Calculated properties

compound & case & method & remark & O 1s core-level binding energy shift relative to the O average in the defect-free film [eV] \\
\hline
amorphous InGaZnO$_4$ (a-InGaZnO$_4$) & O atom (neighbours Ga at 1.82 Å (which has 4 O), Zn at 1.91 Å (4 O), Zn at 2.01 Å (4 O); 3.04 Å from the defect) at an O vacancy holding one H (charge +1; as H on metal; the missing O was bonded to 1 Ga and 3 Zn; nearest metals Zn at 1.8 Å, Zn at 1.9 Å, Zn at 2.6 Å, Ga at 3.0 Å and In at 3.4 Å) & LAK ΔSCF on r²SCAN geometries & not checked against measurements; a learned potential made the glass; without the cell's charged background, about 0.2 eV higher per unit of positive charge & -0.40 \\
a-Ga-Zn-O (cation ratio Ga:Zn = 1:5) & O atom (neighbours Zn at 1.92 Å (which has 4 O), Zn at 1.93 Å (3 O), Zn at 2.00 Å (4 O), Zn at 2.03 Å (3 O); 2.46 Å from the defect) at an O vacancy holding one H (charge +1; as H on metal; the missing O was bonded to 4 Zn; nearest metals Zn at 1.7 Å, Zn at 2.1 Å, Zn at 2.7 Å, Zn at 2.7 Å and Ga at 3.2 Å) & r²SCAN ΔSCF & not checked against measurements; a learned potential made the glass; without the cell's charged background, about 0.2 eV higher per unit of positive charge & 0.44 \\